| formula | symmetry | system | theory | result |
|---|---|---|---|---|
| lutetium scandium thallium selenide (LuScTl2Se4) | P2/m | - | PET-OMat-S (machine-learned potential) | mean atomic volume 28 Å^3/atom |
| intermetallic Ag5Au3Al6 | Amm2 | - | r2SCAN meta-GGA | E_form -0.2 eV per atom |
| nickel silver silicide (Ni2AgSi) | - | (110)-oriented slab, about 8 Å thick, orientation given in the ordered crystal's axes, with zinc in place of the outermost silver | r2SCAN meta-GGA | N(E) within ~0.2 eV of E_F 0.462 states/eV per atom |
| stannite copper cadmium germanium selenide | - | - | DFT (PBEsol) | mean atomic volume 23 Å^3/atom |